Computed values

Formula; Space group; System; Method; Remark; Result
Au3 Ta1; Fm3̄m; -; EAM (force field); doubtful: the cell and its end members may not have kept one structure; mixing energy relative to Ta and Au in the Im3̄m structure 343.7 meV per atom
rock-salt BaS; Fm-3m; +2.4% biaxial strain in the (001) plane; PBE+D3(BJ); -; "strain energy 12.39 meV per atom; half-trace of the in-plane stress tensor (compression negative) 2.386 GPa"